Calculated properties

[HSE06 on r2SCAN geometries] cubic silicon in Fd-3m, substitutional Rh on the Si site at the interstitial-type Frank partial dislocation, Burgers vector 1/3⟨111⟩, line along ⟨110⟩, fault plane (111), core structure: 5/7 ring, with every atom fourfold, one defect per 15.4 Å of line (remark: the same calculation in r2SCAN missed its lab check): binding energy to the dislocation (positive if they attract, Fermi level 0.19 eV above the valence band) = 1.24 eV, binding energy to the dislocation (positive if they attract, Fermi level 0.8 eV above the valence band) = 1.48 eV